When In-site Zr in cubic ordered In0.25Al0.75P [P-43m, cubic] (ordered alloy) is calculated with DD-RSH-CAM (remark: this method missed its lab check on levels), the PL FWHM (300 K, hole capture, initial charge 0) is 0.23 eV.
When an m-ZrO2 (001) slab in vacuum (P21/c, 6 cation layers) ((2×1) surface supercell, unpassivated, 2 Sm_Zr + 1 V_O per 54 Å², dopants in the top cation layer) is calculated with r2SCAN+rVV10 (remark: not checked against measurements; the k-mesh can miss a band edge; 4f levels left out), the E_vac − E_VBM at the surface closest to the dopants is 6.52 eV, the ionisation potential of the surface furthest from the dopants is 7.89 eV, the depth of the conduction band minimum below the vacuum level of the face near the dopants is 2.66 eV, the electron affinity (E_vac − EC), far face is 4.03 eV and the computed band gap Eg (counting any surface states) is 3.9 eV.
When the SiO2/4H-SiC(11-20) interface with one nearby Si atom replaced by C (2.0 Å from interface 2 in a-SiO2, coordinated by 1 C and 3 O) is calculated with HISS (remark: one site in one model; a metastable level in HSE06; includes a wider rearrangement of the stack; not converged with the cell's size; its depth differs with its charge; the same calculation in HSE06 missed its lab check), the Fermi level above the 4H-SiC VBM at which charge states 0 and -1 have equal formation energy is 3.59 eV and the Fermi level above the 4H-SiC VBM at which charge states -1 and -2 have equal formation energy is 3.61 eV.
We ran PBEsol ΔSCF on HSE06 geometries on an added Cl atom (bonded to 1 Si at 2.07 Å; 4.3 Å into the amorphous Si4O5N2 from the interface) at a Si dangling bond (backed by two N and one O) with added Cl (charge 0; 4.2 Å into the amorphous Si4O5N2 from the interface) in a stack of Si4O5N2/Si(001) (remark: atoms' shifts narrowly missed their lab check; one small model of the interface) and found that its Cl 2p3/2 BE (vs. Si VBM, calibrated to one measured peak) is 199.30 eV.
When an ordered monolayer of the alkyne C12H5F17 (R-C≡CH → RCC* + ½ H2, R = 1H,1H,2H,2H-perfluorodecyl) on bare Ir(111) (3.14 molecules per nm², 2 per cell) is calculated with optB88-vdW on rev-vdW-DF2 geometries (remark: not checked against measurements; noisy by about 0.05 eV), the WF of the uncoated surface is 5.78 eV.
We ran HSE on Pd on Al's site in wurtzite AlN [P63mc] (charge -2, spin 1/2, about Cs symmetry, nucleus: Pd with 4 N at 2.15 to 2.31 Å, part of the defect and with the most spin) (remark: transition-metal guests' couplings missed their lab check; the orbital term is left out, and may be large) and found that its isotropic ¹⁰⁵Pd hyperfine coupling a is 79.5 MHz and its ¹⁰⁵Pd axial hyperfine constant b (with A∥ = a + 2b) is -39.2 MHz.
When the reaction SiH2Cl2(g) + H* → SiH2Cl* + HCl(g) (exchange with a surface group; the molecule's Cl atom bonds to the surface group's H atom, and the rest of the molecule stays on the surface) at a surface N adatom on H-passivated GaN(0001) (2×2) surface with N adatoms (slab model with a 1.05 nm² lateral cell) is calculated with RPBE//r2SCAN+rVV10 (remark: not checked against measurements; a higher saddle may lie on the way; the saddle covers only a later part of the step; the saddle may be that of another motion), the Ea from the start of the path is 2.14 eV, the transition-state energy relative to the separated reactants is 0.59 eV and the overall reaction barrier, maximum energy rise from any state to a subsequent state, including product desorption is 2.14 eV.
We ran PW6B95-D3(BJ)//ωB97X-D3(BJ) on the product complex of the gas-phase silylation Ti(CH3CH(CH3)O)4 + SiH4 → Ti(CH3CH(CH3)O)3(SiH3) + CH3CH(CH3)OH (singlet) (remark: not checked against measurements) and found that its enthalpy relative to the separated reactants at 298 K is 99.0 kJ mol⁻¹.
We ran r2SCAN on HSE06 geometries on Zr on La's site in hexagonal La2O3 [P-3m1] (charge 0, spin 1/2, about Cs symmetry, nucleus: La with 7 O at 2.34 to 2.77 Å, 6.4 Å from the atom with the most spin, mean of 2 alike) (remark: this charge is never the stable one) and found that its N↑ − N↓ in the atom's Voronoi cell is 0.004 electrons.
We ran RPBE on rescaled r2SCAN geometries on bromine trapped by the iridium vacancy in cubic AlIr [Pm-3m, cubic] (8 Al and 5 Ir around Br, counting Ir vacancy formation relative to pure Ir, Br supplied by HBr with loss of H2) (remark: not checked against measurements; the real crystal is probably full of vacancies, unlike this ideal one) and found that its solution energy without ZPE correction is 6.34 eV and its solution energy with zero-point vibrational energy (ZPVE) evaluated at the r2SCAN level is 6.34 eV.
When a 2-atom Ru cluster on CH3-terminated Si(111), with one CH3 per top-layer Si atom (unreacted adsorbed state) is calculated with HSE06+D3(BJ)//r2SCAN+rVV10 (remark: the same calculation in r2SCAN+rVV10 missed its lab check; an atom lies within the surface; may include a change of the surface itself; the lowest form lies wholly beneath the top layer; the two forms lie at unlike depths, so it's no preference of shape; the flat form isn't level), the energy of the heaped or upright form relative to the flat-lying form is 6.96 eV.
When a C atom (bonded to H, C and 2 Co) of intact adsorbed dicobalt hexacarbonyl tert-butylacetylene on bare monoclinic HfO2(-111) (coverage 0.76 per nm²) is calculated with PBEsol ΔSCF on r2SCAN+rVV10 geometries (remark: its lab check passed, but had no case like this; at best metastable, as a reacted form is lower), the binding energy Eb of the carbon 1s level with respect to the vacuum level of the surface without adsorbates (calibrated to one measured line) is 289.03 eV.